crystal & symmetry & theory & result \\
\hline
intermetallic YSc$_{2}$Au$_{2}$ & P4/mbm, tetragonal & r2SCAN & electrons per atom (filled shells, Y 4d) 2.2; band centre from the Fermi level (filled shells, Y 4d) -1.59 eV; electrons per atom (filled shells, Sc 3d) 1.8; band centre from the Fermi level (filled shells, Sc 3d) -1.80 eV; electrons per atom (filled shells, Au 5d) 9.6; band centre from the Fermi level (filled shells, Au 5d) -5.16 eV \\
antimonous sulfate & P2$_{1}$/c, monoclinic & r2SCAN & electrons per atom (filled shells, O 2p) 4.9; band centre from the valence band top (filled shells, O 2p) -3.31 eV \\
Ge$_{2}$SiSn & I$\bar{4}$2d, tetragonal & r2SCAN & electrons per atom (filled shells, Sn 5s) 1.3; band centre from the valence band top (filled shells, Sn 5s) -7.84 eV; electrons per atom (filled shells, Sn 5p) 2.4; band centre from the valence band top (filled shells, Sn 5p) -3.35 eV; electrons per atom (filled shells, Ge 4s) 1.3; band centre from the valence band top (filled shells, Ge 4s) -9.21 eV \\
FrZnCmSe3 & Cmcm & r2SCAN+rVV10 & electrons per atom (filled shells, Zn 3d) 10; band centre from the valence band top (filled shells, Zn 3d) -6.39 eV; electrons per atom (filled shells, Cm 6d) 2.0; electrons per atom (filled shells, Cm 5f) 7.2; band centre from the valence band top (filled shells, Cm 5f) -2.40 eV; electrons per atom (filled shells, Se 4p) 4.9 \\